Computed values

YRh2Ga2 (I4/mmm) | DFT-r2SCAN | energy of formation: -0.88 eV/atom
Al2SnO(BO3)2 (R32) | DFT-r2SCAN | energy of formation: -2.60 eV/atom
CsRb2UCl6 (P21/c) | r2SCAN+U | energy of formation: -2.27 eV/atom
SnGe2As4 (P-42m) | r2SCAN+rVV10 | energy of formation: -0.01 eV/atom
Rb5TlCl6 (C2/m) | r2SCAN+rVV10 | energy of formation: -2.09 eV/atom
LaCu2Ga2 (P4/nmm) | DFT-r2SCAN | energy of formation: -0.48 eV/atom
In3SnSe4 (I4/mmm) | r2SCAN+rVV10 | energy of formation: -0.51 eV/atom
Cs3KHg2F8 (P-3m1) | DFT-r2SCAN | energy of formation: -2.32 eV/atom
AgRhSe2 (R-3m) | DFT-r2SCAN | energy of formation: -0.36 eV/atom
PbIn2ThBr8 (P2/m) | r2SCAN+rVV10 | energy of formation: -1.26 eV/atom
Ca5Sn2As6 (Pbam) | r2SCAN+rVV10 | energy of formation: -1.05 eV/atom
La2ZnSn2 (C2/m) | DFT-r2SCAN | energy of formation: -0.77 eV/atom
TbErAg2S4 (Cmm2) | DFT-r2SCAN | energy of formation: -1.56 eV/atom
Na3AuIn2 (Fd-3m) | DFT-r2SCAN | energy of formation: -0.30 eV/atom
Au5Ge2Sb2 (C2/m) | DFT-r2SCAN | energy of formation: 0.07 eV/atom
NiPdAuIn (Pmmm) | DFT-r2SCAN | energy of formation: -0.26 eV/atom